HNMe2 adsorbed on hydroxylated α-Al2O3(0001), with 5.1 terminal OH and 5.1 bridging OH per nm², coverage 0.73 per nm², reacted: C2H8N (with H from the surface, unbound)
functional: rev-vdW-DF2//r2SCAN+rVV10
remark: not checked against measurements; other products may be lower
adsorption energy with surface reaction, referenced to the gas-phase molecule (exothermic negative): -1.90 eV

XeF2 adsorbed on CH3-terminated Si(111), with one CH3 on each top Si atom, coverage 0.87 per nm², reacted: split into Xe (unbound), CH3F (with CH3 from the surface, unbound) and F (on Si), 2 Xe-F bonds opened
functional: rev-vdW-DF2//r2SCAN+rVV10
remark: not checked against measurements; other products may be lower
adsorption energy with surface reaction, referenced to the gas-phase molecule (exothermic negative): -4.41 eV

adsorbed O3 on a GaN(0001) surface with H on 75% of the top Ga atoms, coverage 0.95 per nm², reacted: split into O2H (with H from the surface, on Ga) and OH (with H from the surface, on Ga), 1 O-O bond opened
functional: RPBE-D3//r2SCAN+rVV10
remark: not checked against measurements; the slab has an unscreened polarization field; other products may be lower
adsorption energy with surface reaction, referenced to the gas-phase molecule (exothermic negative): -6.28 eV